{"compound": "Co8InGaAl6", "space_group": "Fmmm", "method": "BEEF-vdW", "remark": "doubtful: it includes the strain energy of another functional's geometry", "enthalpy of mixing ΔH_mix from the Pmmm end members Co4GaAl3 and Co4InAl3 [meV atom⁻¹]": 8.356}